Computed values

| Crystal | Case | Functional | Remark | Result |
|---|---|---|---|---|
| additional B adatom on Rh(111) already carrying 23.5 B atoms/nm² | periodic surface cell of 1.57 square nanometres | RPBE//rev-vdW-DF2 | the same calculation in rev-vdW-DF2 missed its lab check on clean surfaces; the surface itself rearranges; the layer has a lower arrangement that the search missed; the search may have missed a lower arrangement of the layer | formation energy relative to BH3(g) and H2(g) -1.30 eV |
| one F atom replacing one O atom in amorphous Ga-Zn oxide (Ga:Zn atomic ratio 5:1) | O site, pre-defect bonds to Ga of 1.81/1.87/1.96 Å, E_F = E_C, vs. ½F2 and ½O2 | r²SCAN | a learned potential made the glass; not checked against measurements; one site in one model | formation energy at charge +1 -0.47 eV |